Computed values

formula; case; functional; remark; result
SiH₃Cl* → SiH₂Cl* + H* on Si-terminated RhSi(011) (MnP type, b < a < c) with 15.2 F nm⁻² preadsorbed; periodic surface cell of 1.58 square nanometres; harmonic transition-state theory on rev-vdW-DF2; "this method missed its lab check on clean surfaces' barriers; the layer has a lower arrangement that the search missed; the surface itself rearranges; counts from the reactant's rearranged layer; the top may be too high, as its layer is in a higher form than the reactant's; may include a further rebuilding of the surface; the layer is metastable; a lower path, on which other bonds change too, may exist; only an estimate, as no saddle converged; may be too fast, as any rise to the separated fragments isn't counted; a reactant or product has no intact minimum"; log10 of the probability of reaction per impinging gas molecule at 300 °C, provided the layer does not block it -19.1
dissociation of adsorbed Al(CH₃)₂Cl into adsorbed Al(CH₃)Cl and CH₃ on the Al/Co-terminated CoAl(110) surface already bearing 6.6 CH₃ per nm²; periodic surface cell of 0.91 square nanometres; harmonic transition-state theory on RPBE//rev-vdW-DF2; "the barrier may be too high, as the path starts above the reactants' lowest state; the saddle has no imaginary mode on a rigid slab; may be too fast, as any rise to the separated fragments isn't counted"; log10 of the probability of reaction per impinging gas molecule at 300 °C, provided the layer does not block it -26.6
reaction Mo(PhEt)2* → Mo(PhEt)* + PhEt* on Mo(321) precovered with 0.6 PhEt per nm²; 1.67 nm² cell, PhEt: ethylbenzene; harmonic transition-state theory on rev-vdW-DF2; "this method missed its lab check on clean surfaces' barriers; any barrier to entering the layer is left out; may be too fast, as any rise to the separated fragments isn't counted"; log10 of the probability of reaction per impinging gas molecule at 300 °C, provided the layer does not block it 0.0
WF₆* → WF₅* + F* on I-precovered, Si-terminated tetragonal WSi₂(112) (4.8 I/nm²); periodic surface cell of 1.24 square nanometres; harmonic transition-state theory on RPBE//rev-vdW-DF2; "the surface itself rearranges; the layer rearranges into a higher form than its reference, and a lower one may exist; the barrier may be far too high, as the top wasn't joined to the reactant; no saddle, as the path falls straight to the products; may be too fast, as any rise to the separated fragments isn't counted"; log10 of the probability of reaction per impinging gas molecule at 300 °C, provided the layer does not block it -19.3
dissociation of adsorbed SiH₃CH₃ into adsorbed CH₃ and SiH₃ on Si-terminated TaSi₂(101̄2) with 15.7 preadsorbed F atoms per nm²; periodic surface cell of 1.53 square nanometres; harmonic transition-state theory on optB88-vdW//rev-vdW-DF2; "the same calculation in rev-vdW-DF2 missed its lab check on clean surfaces' barriers; the layer has a lower arrangement that the search missed; the barrier may be too high, as the path starts above the reactants' lowest state; the surface itself rearranges; counts from the reactant's rearranged layer; the top may be too high, as its layer is in a higher form than the reactant's; the search may have missed a lower arrangement of the layer; may include a further rebuilding of the surface"; log10 of the probability of reaction per impinging gas molecule at 300 °C, provided the layer does not block it -16.2
the reaction NH3* → NH2* + H* on Ir(111) precovered with 2.5 Me-amd per nm²; 1.61 nm² cell, Me-amd: N,N'-dimethylacetamidinate; harmonic transition-state theory on optB88-vdW//rev-vdW-DF2; "the same calculation in rev-vdW-DF2 missed its lab check on clean surfaces' barriers; any barrier to entering the layer is left out"; log10 of the probability of reaction per impinging gas molecule at 300 °C, provided the layer does not block it -4.5
the reaction HCOOH* → HCOO* + H* on Ru(0001) precovered with 1.9 (MeCp) per nm²; 1.59 nm² cell; harmonic transition-state theory on optB88-vdW//rev-vdW-DF2; "the same calculation in rev-vdW-DF2 missed its lab check on clean surfaces' barriers; any barrier to entering the layer is left out"; log10 of the probability of reaction per impinging gas molecule at 300 °C, provided the layer does not block it 0.0
reaction HI* → H* + I* on Ru/Si-terminated CsCl-type RuSi(110) precovered with 5.1 I per nm²; periodic surface cell of 0.97 square nanometres; harmonic transition-state theory on rev-vdW-DF2; "this method missed its lab check on clean surfaces' barriers; any barrier to entering the layer is left out"; log10 of the probability of reaction per impinging gas molecule at 300 °C, provided the layer does not block it -0.2
reaction Ni(CH2CHCH2)(Cp)* → Ni(CH2CHCH2)* + (Cp)* on Ni-terminated δ-Ni2Si(100) (axes b < a < c) precovered with 5.7 CH3 per nm²; periodic surface cell of 1.05 square nanometres; harmonic transition-state theory on r2SCAN+rVV10//rev-vdW-DF2; "the same calculation in rev-vdW-DF2 missed its lab check on clean surfaces' barriers; the layer rearranges into a higher form than its reference, and a lower one may exist; any barrier to entering the layer is left out; no saddle, and the path may rise further; may be too fast, as any rise to the separated fragments isn't counted"; log10 of the probability of reaction per impinging gas molecule at 300 °C, provided the layer does not block it -6.0
the reaction HI* → H* + I* on Rh(111) precovered with 3.0 CH2CHCH2 per nm²; 1.01 nm² cell; harmonic transition-state theory on rev-vdW-DF2; "this method missed its lab check on clean surfaces' barriers; any barrier to entering the layer is left out; the saddle is mainly another motion than the bond's breaking"; log10 of the probability of reaction per impinging gas molecule at 300 °C, provided the layer does not block it 0.0
the reaction AlH(CH3)2* → Al(CH3)2* + H* on Al-terminated γ-TiAl(110) precovered with 7.3 I per nm²; 1.37 nm² cell; harmonic transition-state theory on rev-vdW-DF2; "this method missed its lab check on clean surfaces' barriers; the layer has a lower arrangement that the search missed; the surface itself rearranges; counts from the reactant's rearranged layer; the search may have missed a lower arrangement of the layer; may include a further rebuilding of the surface; the barrier may be too low, as DFT didn't follow the whole path; any barrier to entering the layer is left out"; log10 of the probability of reaction per impinging gas molecule at 300 °C, provided the layer does not block it -0.7
the reaction Si3H8* → SiH3SiH2* + SiH3* on Si-terminated Mo3Si(110) precovered with 17.0 O per nm²; 1.35 nm² cell; harmonic transition-state theory on optB88-vdW//rev-vdW-DF2; "the same calculation in rev-vdW-DF2 missed its lab check on clean surfaces' barriers; the layer has a lower arrangement that the search missed; the surface itself rearranges; the program warned about an electronic state; counts from the reactant's rearranged layer; the top may be too high, as its layer is in a higher form than the reactant's; the search may have missed a lower arrangement of the layer; may include a further rebuilding of the surface; no saddle, and the path may rise further"; log10 of the probability of reaction per impinging gas molecule at 300 °C, provided the layer does not block it -23.0
the reaction AlH(CH3)2* → AlH(CH3)* + CH3* on Al/Ir-terminated IrAl(110) precovered with 9.8 F per nm²; 1.02 nm² cell; harmonic transition-state theory on RPBE//rev-vdW-DF2; "the layer has a lower arrangement that the search missed; the saddle has no imaginary mode on a rigid slab; the surface itself rearranges; the layer rearranges into a higher form than its reference, and a lower one may exist; the search may have missed a lower arrangement of the layer; may include a further rebuilding of the surface"; log10 of the probability of reaction per impinging gas molecule at 300 °C, provided the layer does not block it 0.0
bromine transfer to the surface (NbBr₅* → NbBr₄* + Br*) on Si-terminated NbSi₂(101̄2) with an initial Si adatom density of 13.7 nm⁻²; periodic surface cell of 1.53 square nanometres; harmonic transition-state theory on RPBE//rev-vdW-DF2; "the layer has a lower arrangement that the search missed; the barrier may be too high, as the path starts above the reactants' lowest state; the surface itself rearranges; may be too fast, as any rise to the separated fragments isn't counted"; log10 of the reactive uptake coefficient per gas-surface collision at T = 300 °C -7.7
reaction Cu(hfac)2* → Cu(CF3C(O)CC(CF3)O)(hfac)* + H* on Al-terminated θ-CuAl2(001) precovered with 2.7 C2H5 per nm²; 1.83 nm² cell, hfac: hexafluoroacetylacetonate; harmonic transition-state theory on RPBE//rev-vdW-DF2; "the surface itself rearranges; a lower path, on which other bonds change too, may exist; may be too fast, as any rise to the separated fragments isn't counted; further bonds break past the saddle"; log10 of the probability of reaction per impinging gas molecule at 300 °C, provided the layer does not block it -19.3
AlI₃* → AlI₂* + I* step on Al-terminated Al₃Ti(110) at a CH₃CH(CH₃)O precoverage of 3.6 nm⁻²; periodic surface cell of 1.4 square nanometres; harmonic transition-state theory on optB88-vdW//rev-vdW-DF2; "the same calculation in rev-vdW-DF2 missed its lab check on clean surfaces' barriers; the saddle has no imaginary mode on a rigid slab; the layer rearranges into a higher form than its reference, and a lower one may exist; any barrier to entering the layer is left out; may be too fast, as any rise to the separated fragments isn't counted"; log10 of the probability of reaction per impinging gas molecule at 300 °C, provided the layer does not block it 0.0